Computed values

Formula, Symmetry, Method, Result
CdTe, Pmmn, r2SCAN+rVV10, nearest neighbours (Cd–Te) 2.79 Å
LaNiPtSb₂, P4/nmm, r2SCAN, nearest neighbours (Ni–Sb) 2.49 Å; nearest neighbours (Pt–Sb) 2.70 Å; nearest neighbours (La–Pt) 3.38 Å
rubidium hexafluorophosphate, R3̄m, r2SCAN, nearest neighbours (P–F) 1.62 Å; nearest neighbours (Rb–F) 3.05 Å
ZnGa4, P4/mmm, r2SCAN, nearest neighbours (Ga–Ga) 2.61 Å; nearest neighbours (Zn–Ga) 2.67 Å
PtAl₄Si, R3̄m, r2SCAN, nearest neighbours (Pt–Al) 2.47 Å; nearest neighbours (Al–Si) 2.61 Å
Cu₁₇Mg₇O₂₄, Pmm2, r2SCAN, nearest neighbours (Cu–O) 1.90 Å; nearest neighbours (Mg–O) 2.01 Å
BaLaSi, Pnma, r2SCAN, nearest neighbours (La–Si) 3.08 Å; nearest neighbours (Ba–Si) 3.40 Å
AcPtPuO₆, P3̄1c, r2SCAN, nearest neighbours (Pt–O) 2.02 Å; nearest neighbours (Pu–O) 2.15 Å; nearest neighbours (Ac–O) 2.52 Å